GeSi$_5$ [Pmma], under 1.5 GPa pressure
functional: Tersoff (force field)
lowest optical-branch frequency at the BZ center (negative for an imaginary mode): 87.78 cm^-1

BiTaSe$_4$ [Cmmm]
functional: LDA
electronic DOS in a window of about ±0.2 eV centered on the Fermi energy: 0.231 states/eV per atom

Al$_3$Ga$_3$As$_4$P$_2$ [Cm]
functional: HSE06@PBE
theoretical energy gap: 2.1 eV

LiNiGa2 [Fm-3m]
functional: MACE-MPA-0 (machine-learned potential)
average volume per atom: 13 Å3/atom

NaHTeO$_4$ [P2$_1$/c]
functional: r2SCAN
mean distance between the tellurium site and the 4 closest atoms: 1.834 angstrom

Co$_3$PtTe$_4$ [P2/m]
functional: LDA
remark: doubtful: it includes the strain energy of another functional's geometry
enthalpy of formation: -0.1 eV/atom

La4InSnSi4 [P4/m], at 1.5 GPa
functional: PET-OMAD-S (machine-learned potential)
average volume per atom: 24 Å3/atom

V$_4$CrN$_5$ [I4/m], lattice fixed to that of Ti$_4$CrN$_5$
functional: LAK
electronic DOS in a window of about ±0.2 eV centered on the Fermi energy: 0.624 states/eV per atom
spin polarization around the Fermi energy: 59.38 %
maximum local spin moment: 2.838 Bohr magnetons

NaGa4 [I4/mmm], -3.6% biaxial strain in the (001) plane, other dimensions held
functional: PBE
electronic DOS in a window of about ±0.2 eV centered on the Fermi energy: 0.196 states/eV per atom
E$_{strained}$ − E$_{unstrained}$: 14.90 meV per atom
average in-plane stress (σ$_{xx}$ + σ$_{yy}$)/2 (tensile > 0): -3.770 GPa

Sc4InN5 [R-3m], -2% biaxial strain in the (0001) plane
functional: PBE
harmonic average of the effective mass of holes over crystal directions: 0.396 m_e
average in-plane stress (σ$_{xx}$ + σ$_{yy}$)/2 (tensile > 0): -9.684 GPa

Ba3ZrSn2O9 [Cmmm]
functional: MACE-MPA-0+D3(BJ) (machine-learned potential)
lowest optical-branch frequency at the BZ center (negative for an imaginary mode): 77.82 cm^-1

LuAu$_3$Al$_7$ [R-3c], uniaxial strain ε = +1% along [11-20]
functional: r2SCAN
electronic DOS in a window of about ±0.4 eV centered on the Fermi energy: 0.179 states/eV per atom
E$_{strained}$ − E$_{unstrained}$: 0.728 meV per atom
uniaxial stress σ (positive in tension): 1.348 GPa

ordered BiGa$_{0.5}$In$_{0.5}$O$_3$ [P-6m2]
functional: MACE-MPA-0 (machine-learned potential)
average volume per atom: 15 Å3/atom

AlBN$_2$ [Amm2]
functional: HSE06
theoretical energy gap: 3.8 eV

zinc pyroarsenate [C2/m], uniaxial strain ε = +1% along [010]
functional: r2SCAN
unit cell dimension a: 6.629 angstrom
b: 8.567 angstrom
c: 4.788 angstrom
density ρ: 4.949 g cm⁻³
average nearest-neighbor distance: 1.752 angstrom
shortest O nearest-neighbour distance: 1.685 angstrom

MoS2, sheet, +2.4% biaxial strain in its plane
functional: RPBE
conduction band minimum below the vacuum level: 4.6 eV